DFT results

Crystal & System & Functional & Remark & Initial-state O 1s binding-energy shift (relative to its element's mean in the defect-free film) [eV] & Initial-state O 1s binding-energy shift (relative to the same atom without the defect) [eV] \\
\hline
low-density a-InGaZnO4 model with ρ = 5.53 g·cm⁻³ & O atom (bonded to 1 In and 2 Zn; 3.50 Å from the defect) at an O vacancy holding one H (charge +1; as H on metal; the missing O was bonded to 1 Ga and 3 Zn; nearest metals Ga at 1.9 Å, Zn at 2.1 Å, Zn at 2.7 Å, Zn at 3.3 Å and Zn at 3.4 Å) & r2SCAN meta-GGA & not checked against measurements; a learned potential made the glass; without the cell's charged background, about 0.2 eV higher per unit of positive charge; with the core hole its sign may differ & -0.46 & 0.25 \\